DFT results

PBE+SOC run on orthorhombic germanium telluride (Pnma), (100) facet, film thickness 12.0 Å finished: ionization potential = 4.16 eV
LDA run on CrCl3 (P3212), sheet, 2 layers finished: ionization potential = 6.53 eV